At the HSE06 level, an In vacancy near the Al2O3/cation-terminated In0.5Ga0.5As(001) interface (6.4 Å into the In0.5Ga0.5As from interface 2, the lower cation-terminated (001) face of In0.5Ga0.5As against Al2O3, at a site bonded to 4 As) (remark: one site in one model; the defect moves or rebonds away from this site; this method missed its lab check; includes rebonding) shows a mass-weighted structural difference between the equilibrium geometries in charge states +1 and -2 of 23.6 amu^½ Å.
According to r²SCAN on HSE06 geometries, the complex formed by an aluminum dopant on a boron site and a silicon dopant on a boron site in h-boron nitride (space group P63/mmc) (at the measured lattice, charge 0, spin 1/2, about C1 symmetry, nucleus: N with 1 B at 1.41 Å, 1 Si at 1.68 Å and 1 Al at 1.75 Å, 1.68 Å from the atom with the most spin) has an e²Qq/h (¹⁴N) of -2.10 MHz and a Voronoi spin population of the atom of 0.093 electrons.
According to PBEsol on r²SCAN+rVV10 geometries, an unsupported (-111) nanosheet comprising 5 cationic layers of m-Hf0.5Zr0.5O2 (P21/c) (interleaved Hf and Zr planes, both faces modified with 4 NH-for-O replacement(s) each per 44 Å² cell) (remark: not checked against measurements; sensitive to the arrangement of H) has an unsigned vacuum potential jump ΔV_vac between opposite faces of 0.02 eV.
According to LC-ωPBE-D3(BJ)/SMD//B3LYP-D4, the aqueous Si(NH2)3-N(CH3)SiH3 + H3PO4 reaction (Si–N cleavage, SiCN cluster model) (3 additional explicit H₂O, etchant at 1 mol L⁻¹, associative reaction path) (remark: this method missed its lab check; the change with temperature is unreliable; probably overstates the barrier, as another protonated group would leave first; ωB97M-V's Si-N barriers are far below those from measured etch rates) has a base-10 logarithm of the per-bond Eyring rate in s⁻¹ at 80 °C and an etchant concentration of 1 mol L⁻¹ of 3.8 and a base-10 logarithm of the per-bond Eyring rate in s⁻¹ at 160 °C and an etchant concentration of 1 mol L⁻¹ of 5.3.
At the rev-vdW-DF2 level, Al(N(CH3)2)Cl2 adsorbed on Al/Ru-terminated RuAl(110) (remark: this method missed its lab check on binding energies) shows a Gibbs adsorption energy within the harmonic approximation at 200 °C and 10 Pa of -1.31 eV, a Gibbs adsorption energy within the harmonic approximation at 300 °C and 10 Pa of -1.02 eV and a Gibbs adsorption energy within the harmonic approximation at 400 °C and 10 Pa of -0.73 eV.
According to rev-vdW-DF2, N2H4 adsorbed on Rh(211) precovered with 1.7 (Cp) per nm² (1.78 nm² cell) (remark: the search may have missed a lower arrangement of the layer) has a sum of net atomic Bader charges over the adsorbate of 0.21 e, an adsorbate-induced work function change of -0.60 eV and an upper end of the adsorbate's harmonic vibrational spectrum of 3406 cm^-1.
At the r²SCAN with HSE06 band edges level, a vanadium dopant on a niobium site in ferroelectric lithium niobate (remark: less sure for a partly filled d or f shell; the host's gap is unsure; this method missed its lab check) shows a triple acceptor level (−2/−3) above Ev of 4.35 eV and a triple acceptor level (−2/−3) below Ec of 0.68 eV.
At the PBEsol on r²SCAN geometries level, interstitial H (4.0 Å into the electrode from the electrode's outer plane; nearest its centre are H at 0.0 Å, Ti at 2.0 Å and Al at 2.0 Å) in a stack of metal-insulator-metal stack (amorphous HfO2, Ti3AlC(001) electrodes) (remark: atoms' shifts narrowly missed their lab check; one small model of the interface; the stack's own moments are left out) shows a defect-induced Ti 2p core-level binding energy shift (initial-state approximation, mean of 2 atoms at 2.0 Å from the defect centre) of -0.02 eV, a defect-induced Al 2p BE shift in the initial-state approximation (one atom, 2.0 Å from the defect center) of 0.31 eV, a defect-induced Ti 2p BE shift in the initial-state approximation (one atom, 2.1 Å from the defect center) of -0.01 eV, a defect-induced Ti 2p BE shift in the initial-state approximation (one atom, 2.2 Å from the defect center) of -0.02 eV, a defect-induced Al 2p BE shift in the initial-state approximation (one atom, 2.4 Å from the defect center) of 0.15 eV and a defect-induced C 1s core-level binding energy shift (initial-state approximation, mean of 3 atoms at 2.9 Å from the defect centre) of 0.02 eV.
According to r²SCAN+rVV10, the band of the bend of OH bonded to Hf and three Mg (one mode per cell) at the reacting site after the step O-H* + Hf(NMe2)4 → O-Hf(NMe2)3* + HNMe2 on hydroxylated MgO(111), with 13.1 bridging OH per nm² (slab model with a cell area of 0.9 nm²) (remark: not checked against measurements; the product may have lower forms) has an integrated IR absorption intensity per cell, polarised along the surface normal of 43 km/mol.
According to PBEsol, the band of the symmetric C-H stretch of CH3 bonded to Hf (one mode per cell) at the reacting site after the step O-H* + Hf(MeCp)2Me(OMe) → O-Hf(MeCp)Me(OMe)* + MeCpH on SiO2(101) (α-cristobalite, 4.9 single silanols/nm²) (slab model with a cell area of 1.6 nm²) (remark: the product may have lower forms) has an average length of the stretching bonds of 1.107 Å.
According to r2SCAN, a Zn atom (bonded to 4 O at 1.92 to 1.95 Å) in a-GaZnO (Ga:Zn = 5:1) (pristine structure from quench run 8) (remark: such values missed their lab check; a learned potential made the glass) has a ⁶⁷Zn NMR quadrupolar coupling parameter C_Q of 13.3 MHz and an asymmetry parameter of the nuclear quadrupole interaction of 0.13.
According to ωB97M-V without VV10//ωB97X-D3(BJ), gaseous BCl2(NiPr2) (name: dichloro(diisopropylamino)borane) has a net dipole moment of 3.32 D.
At the rev-vdW-DF2 level, Sb-for-S substitution in a freestanding monolayer of GaS (remark: not checked against measurements) shows a ΔHf for q = 0 with solid Sb and α-S as reservoirs of 2.65 eV.
At the PBEsol on HSE06 geometries level, the complex formed by an aluminum dopant on a hafnium site and a nitrogen dopant on an oxygen site in polar orthorhombic hafnium oxide (space group Pca21) (charge +1, spin 1/2, on the O site with 3 Hf at a mean 2.10 Å, about C1 symmetry, nucleus: Hf with 7 O at 2.05 to 2.27 Å, 3.06 Å from the atom with the most spin) (remark: the electron may be partly the host's own) shows a Voronoi spin population of the atom of 0.011 electrons.
At the rev-vdW-DF2 level, SiHCl3(ads) → SiHCl2(ads) + Cl(ads) over Cl-precovered (8.5 per nm²) Co/Si-terminated CoSi(100) (periodic surface cell of 1.17 square nanometres) (remark: this method missed its lab check on clean surfaces' barriers; the surface itself rearranges; the saddle has no imaginary mode on a rigid slab; the layer rearranges into a higher form than its reference, and a lower one may exist) shows an activation energy from the adsorbed reactant of 2.62 eV.
According to PBEsol, Zn-Zr co-doped h-BN-like AlN (16.7% Zn, 16.7% Zr of cation sites), constrained to be planar (in-plane lattice fixed to that of wurtzite (0001) at 0% biaxial strain, one Al32Zn8Zr8N48 special quasirandom structure) (remark: not checked against measurements) has a cell parameter a of 3.225 Å and a c lattice parameter of 4.625 Å.
At the r2SCAN level, an In atom (bonded to 6 O; to 5 O without the defect; 2.99 Å from the defect) at an O vacancy (charge +2; the missing O was bonded to 4 In; nearest metals In at 2.2 Å, In at 2.4 Å, In at 2.5 Å, In at 2.5 Å and In at 3.0 Å) in amorphous In-Ga-Zn oxide (In:Ga:Zn = 3:2:1) (remark: such values missed their lab check, which had only other elements; a learned potential made the glass) shows a C_Q(¹¹⁵In) of 232 MHz and an asymmetry parameter of the nuclear quadrupole interaction of 0.59.
At the G0W0@ωB97X-D3(BJ)//ωB97X-D3(BJ) level, gaseous SbMe2(NCO) (name: (isocyanato)dimethylantimony) (remark: not checked against measurements) shows a binding energy of occupied level 8 counted down from the HOMO, degenerate levels counted once of 15.4 eV, a binding energy of occupied level 9 counted down from the HOMO, degenerate levels counted once of 15.4 eV, a binding energy of occupied level 10 counted down from the HOMO, degenerate levels counted once of 16.9 eV, a binding energy of occupied level 11 counted down from the HOMO, degenerate levels counted once of 18.6 eV, a binding energy of occupied level 12 counted down from the HOMO, degenerate levels counted once of 22.5 eV and a binding energy of occupied level 13 counted down from the HOMO, degenerate levels counted once of 23.2 eV.
At the PBEsol level, Re on Ta's site at the ⟨100⟩ edge dislocation in Ta (space group Im-3m) (Burgers vector ⟨100⟩, line along ⟨011⟩, glide plane (011), one defect per 9.3 Å of line) (remark: the same calculation in r2SCAN missed its lab check) shows a defect–dislocation binding energy, positive for attraction of 0.32 eV.
At the r²SCAN+rVV10 level, the reaction SiH2Cl2 → SiH2Cl* + Cl* (dissociative adsorption) on bare TiN(100) (1.16 nm² cell) (remark: not checked against measurements; its electronic state is in doubt) shows an energy of reaction, from isolated reactants to product of -1.66 eV and a reaction energy for the lowest-energy site found, from separated reactants to product of -1.94 eV.
According to transition-state theory on HSE06-D3(BJ)//r²SCAN+rVV10 with a ωB97M-V cluster correction, the reaction N-Zr(NH2)(NMe2)2* + NH3 → N-Zr(NH2)2(NMe2)* + HNMe2 (co-reactant's ligand exchange; following N-H* + Zr(NMe2)4 → N-Zr(NMe2)3* + HNMe2 and then N-Zr(NMe2)3* + NH3 → N-Zr(NH2)(NMe2)2* + HNMe2; the grafted Zr is bonded to one NH and one NH2 of the surface) on β-Si3N4(0001) with 6.0 NH2 and 6.0 NH per nm² (1.50 nm² cell) (remark: r2SCAN+rVV10 missed its lab check on barriers) has a common logarithm of the reaction rate in s⁻¹ per open site under 1 Torr of reactant gas at 100 °C of -2.3, a common logarithm of the reaction rate in s⁻¹ per open site under 1 Torr of reactant gas at 200 °C of -1.3, a common logarithm of the reaction rate in s⁻¹ per open site under 1 Torr of reactant gas at 300 °C of -0.7, a common logarithm of the reaction rate in s⁻¹ per open site under 1 Torr of reactant gas at 400 °C of -0.2, a log10 k for the surface reaction of the adsorbed reactant (k in s⁻¹, 100 °C) of 2.1 and a log10 k for the surface reaction of the adsorbed reactant (k in s⁻¹, 200 °C) of 4.4.
According to r2SCAN, an O atom (bonded to 3 Ga; 2.75 Å from the defect) at an O vacancy with one H 3.0 Å away (charge -1; as H on metal; the missing O was bonded to 3 Ga; the metals nearest to the vacant site are Ga at 1.5 Å, Ga at 1.8 Å, Ga at 2.3 Å, Ga at 3.2 Å and Ga at 3.5 Å) in amorphous Ga2O3 (remark: such values missed their lab check; a learned potential made the glass; metals trap two of the electrons) has a ¹⁷O QCC (C_Q) of 6.15 MHz and an asymmetry parameter of the nuclear quadrupole interaction of 0.57.
According to LDA, (La, Na) co-doped CaTiO3 perovskite (1 La and 1 Na on Ca sites per 8 f.u.) (Pm-symmetry configuration, lowest in energy of those found, stress σ = 0, pseudocubic directions with c ≥ b ≥ a) (remark: not checked against measurements; the perovskite cell's tilts and polarity may come from its cation order) has an average bond angle at anions shared by neighboring octahedra of 154.7 deg and a max. cell-angle deviation from 90° of 0.8 deg.
According to TASK on r²SCAN geometries, anatase TiO2 (I41/amd) doped with Cl on 1.56% of the O sites (9.1×10²⁰ cm⁻³) (periodic array of neutral dopants, undoped r2SCAN lattice, site symmetry m, no SOC) (remark: not checked against measurements; another form is close in energy, and other methods may prefer it) has an electron–dopant coupling strength (RMS matrix element × cell volume, Δk = 0.66 Å⁻¹, 0.12 eV from the CB edge) of 28 eV Å³.
At the r²SCAN on r²SCAN+rVV10 geometries level, a surface Si atom (bonded to H and 2 Si, and to O of the adsorbate; level with the adsorbate-free surface's top heavy atom) beside reacted MoOCl4 (split into Cl4Mo (on H) and O (on Si)) on Si(100)-(2×1) with two H atoms per dimer, one at each end (surface coverage 0.85 nm⁻²) (remark: other products may be lower) shows a Bader atomic charge q(Si) in the electronic ground state of 1.35 e and a final-state partial charge on Si from Bader analysis, including the charge of the core hole of 0.47 e.
At the ωB97X-D3(BJ) level, YCl3 + SiH(CH3)3 → YHCl2 + SiCl(CH3)3 (gas-phase ligand exchange) shows a R_Y–Cl (reacting bond in reactant 1) of 2.43 Å, a MBO of the reacting Y–Cl bond in reactant 1 of 1.02, a Hirshfeld charge of Y in the first reactant of 0.87 e, a reacting Si-H bond distance in reactant 2 of 1.49 Å, a Mayer's bond order for the reacting silicon-hydrogen bond in the second-listed reactant of 0.94 and a Hirshfeld charge on Si in the second reactant of 0.36 e.
According to r2SCAN, O interstitial defect near the interface between SiO2 and the underlying Si3N4 (0.5 Å into the amorphous SiO2 from interface 2, bonded to 2 Si at charge +2, bonded to 2 Si at charge -2, Fermi level at the VBM of amorphous Si3N4, against O2 molecules) (remark: one site in one model; includes a wider rearrangement of the stack; not checked against measurements) has a defect formation energy in charge state +1 of -0.37 eV and a defect formation energy in charge state 0 of 0.23 eV.
At the r²SCAN on r²SCAN+rVV10 geometries level, a surface Al atom (bonded to 4 N, and to Zr of the adsorbate; 1.0 Å below the adsorbate-free surface's top heavy atom) beside reacted ZrCp(NMe2)3 (split into C9H17N2Zr (on Al and N) and C2H6N (on Al)) on clean AlN(10-10) slab (surface coverage 0.59 nm⁻²) (remark: other products may be lower) shows a Bader atomic charge q(Al) in the electronic ground state of 2.38 e and a final-state partial charge on Al from Bader analysis, including the charge of the core hole of 2.64 e.
According to HSE06 ΔSCF on r²SCAN+rVV10 geometries, a Cl atom (in ClZr; bonded to Zr) of the adsorbed product of the step O-H* + (O)2ZrCl2* → (O)3ZrCl* + HCl (earlier: ZrCl4 binds at O-H and loses Cl as HCl, then the grafted group loses Cl as HCl to another O-H) on hydroxyl-covered (0001) face of alpha-Al2O3 bearing 15.3 bridged OH groups per square nanometre (surface coverage 0.73 nm⁻²) (remark: not checked against measurements; the product may have lower forms) has a Cl 2p3/2 binding energy minus that of Cl bonded to Zr in gaseous ZrCl4 of -3.13 eV.
According to ωB97M-V/C-PCM//B3LYP-D4, the HF/H3O⁺-driven Si-O bond-breaking step of SiF2-O within the strained SiO2 model ring SiF2O(SiH2O), in water (associative route in 1 M pre-associated etchant with 3 extra explicit solvent waters) (remark: this method missed its lab check) has a relative Gibbs energy of the pre-reactive complex (25 °C, separated reactants as zero) of 34.5 kJ/mol, a ΔGIM relative to the sum of the isolated reactants (adduct intermediate, T = 25 °C) of -19.5 kJ/mol and a product-complex free energy at 25 °C, referenced to the free reactants of -100.8 kJ/mol.
According to PBE0-D3(BJ)/SMD//B3LYP-D4, the aqueous reaction of water with the InAs model cluster In(OH)2(H2O)-AsH2 that breaks the In–As bond (hydrolysis in pure water, 4 additional explicit water molecules) (remark: this method missed its lab check; the metal has fewer neighbors than in many solids, so may react far more easily than its film; the metal may hold too few waters; ωB97M-V's barriers on metals are below measured ones) has an activation free energy at 25 °C (largest rise from the reactants or any earlier minimum) of 92.8 kJ/mol and a log10 of the Eyring rate constant per bond (s⁻¹) in pure water at 25 °C of -3.5.
According to r²SCAN ΔSCF on r²SCAN+rVV10 geometries, a Cl atom (in ClH2Si; bonded to Si) of reacted SiH2Cl2 (split into ClH2Si (on O) and Cl (on In)) on bare (111) surface of cubic bixbyite In2O3 (surface coverage 0.56 nm⁻²) (remark: its lab check passed, but had no case like this; other products may be lower) has a Cl 2p3/2 core ionization energy (relative to the vacuum level of the surface with no adsorbate, calibrated using one experimental peak) of 205.75 eV.